1. W5Mo (Cmmm): DFT (r2SCAN) plasma frequency 6.99 eV, rms Fermi velocity 8.60 ×10⁵ m/s, resistivity times mean free path 9.22 ×10⁻¹⁶ Ω m², lowest plasma frequency 6.96 eV, highest plasma frequency 7.04 eV, resistivity times mean free path along best axis 9.12 ×10⁻¹⁶ Ω m²